1. Cs₂SICl₃Br₂ (Fmm2): LDA (remark: doubtful: it includes the strain energy of another functional's geometry) excess enthalpy over a mechanical mixture of I4/mmm Cs₂SCl₄Br₂ and I4/mmm Cs₂SI₄Br₂ 16.67 meV/atom